Simulation summary

initially bare Cu(111), after adsorbing 1.5 I per nm², removal of one surface atom as CuI(g), 0.66 nm² cell
functional: r2SCAN+rVV10
remark: not checked against measurements; an upper bound
removal energy (at the easiest site found, with any ligands taken from the surface): 4.97 eV